crystal, symmetry, functional, result
chalcopyrite MgGeAs2, -, r²SCAN with independent particles and r²SCAN's gap, independent-particle electronic dielectric constant 10.55; difference in optical absorption threshold between polarizations 0.22 eV
LiMoAsO6, R3, r²SCAN with independent particles and HSE06's gap, independent-particle electronic dielectric constant 5.85; constringence 11.6; difference in optical absorption threshold between polarizations 0.01 eV; theoretical maximum solar cell efficiency for a film 500 nm thick 0.4 %; α(589 nm) 0.00 per μm